Simulation summary

| Formula | Symmetry | System | Method | Remark | Result |
|---|---|---|---|---|---|
| Al2 Cu1 Ru1 | P4/mmm, tetragonal | - | r2SCAN | without LO-TO splitting | top zone-centre optical mode 362 cm^-1 |
| Se1 Te1 Zr1 | - | two-dimensional (2D) nanosheet, under an in-plane biaxial strain of +1% | MS2 | doubtful: the gap is so narrow that the bands may be crossed or inverted | computed direct band gap 0.614 eV |
| ordered GeZr0.5Ti0.5O3 | P4mm, tetragonal | - | PBEsol | - | V/N 13.0 Å3/atom |
| Al1 Cd1 Zn1 | P4mm, tetragonal | - | SevenNet-0 (machine-learned potential) | doubtful: the cell is unstable against strain in DFT | C11 81.15 GPa; C12 37.23 GPa; C13 46.19 GPa; C33 87.86 GPa; C44 -1.90 GPa |